Calculated properties

Compound; Symmetry; Case; Theory; D(E) averaged from about 0.4 eV below to about 0.4 eV above EF [states/eV per atom]
Hf2Au; I4/mmm; neutral Hf vacancy, under -0.75% of biaxial strain in the (001) plane, 27-atom cell; GGA-PBEsol; 0.648